Simulation summary

Formula & Symmetry & Method & Result \\
\hline
Zn2SnSe4 & I-4 & perturbation theory for the dielectric response (r2SCAN) & electronic permittivity behind the polarons 7.26 \\
Bi2I5Cl & Cm & perturbation theory for the dielectric response (r2SCAN) & electronic permittivity behind the polarons 5.44 \\
BiI3 & P-31m & perturbation theory for the dielectric response (r2SCAN) & electronic permittivity behind the polarons 6.09 \\
NbOCl2 & C2 & perturbation theory for the dielectric response (r2SCAN) & electronic permittivity behind the polarons 4.85 \\
NaSnBr3 & R3c & perturbation theory for the dielectric response (r2SCAN) & electronic permittivity behind the polarons 4.13 \\
KScSe2 & R-3m & perturbation theory for the dielectric response (r2SCAN) & electronic permittivity behind the polarons 5.82 \\
Zr2N2Se & P63/mmc & r²SCAN & electronic permittivity behind the polarons 9.34; static permittivity behind the polarons 22.9 \\
Rb2TeSe4 & C2/m & perturbation theory for the dielectric response (r2SCAN) & electronic permittivity behind the polarons 7.13 \\